Crystal, Space group, Case, Functional, Remark, Result
BeAg2SiTe4, I-4, "Fe substituting for Si, 1 in 4", PBEsol, -, net μ_spin per cell 4 μ_B; largest single-site spin moment (m_max) 3.068 μ_B
In8Te3Se4S, No. 156, "Br_Se (site 3 of 4), on 1 of 12 sublattice sites", r²SCAN+D3(BJ), "doubtful: the moment doesn't fit the electron count, so bands are partly filled on this k-mesh", net μ_spin per cell 0.627 μ_B; largest single-site spin moment (m_max) 0.037 μ_B
RuCo3La2Ge4, No. 115, "neutral V_Ge (next to 2 Co and 2 Ru), 30-atom simulation cell", r²SCAN, doubtful, net μ_spin per cell 4.929 μ_B
MoSTe, No. 156, "neutral H_i, 36-atom simulation cell", rVV10, -, net μ_spin per cell 1 μ_B; largest single-site spin moment (m_max) 0.143 μ_B